According to PBEsol, the band of the C-H stretch of CH bonded to two C and two Mo (the lower in wavenumber of 2 such; one mode per cell) at the reacting site after the step C5H5* → C5H4* + H* (earlier: Cp is adsorbed alone) on bare Mo(110) (1.1 nm² cell) (remark: not checked against measurements; the product may have lower forms) has an out-of-plane IR intensity per cell of 0.2 km/mol.